At the DFT-PBEsol level, interstitial N at the Σ11 (113)[1-10] symmetric tilt grain boundary in L12 Al3Sc (one solute atom per 1.11 nm²) (remark: not checked against measurements) shows a segregation energy from an interstitial site in bulk Al3Sc (negative if bound) (most stable site) of -0.56 eV.